DFT results

Q: What does r2SCAN give for a neutral silver vacancy in L11 PdAg (R-3m) (32-atom cell)?
A: The DOS within ~0.4 eV of E_F is 0.475 states/eV per atom.

Q: What does BEEF-vdW give for a neutral cobalt vacancy (site 3 of 3) in tetragonal La₂Co₃NiSi₄ (P-4m2) (30-atom cell)?
A: The DOS within ~0.4 eV of E_F is 0.771 states/eV per atom, the DOS spin polarization near E_F is 9.26 %, the M_tot per cell is 5.195 μ_B and the maximum atom-resolved spin moment is 0.719 μ_B.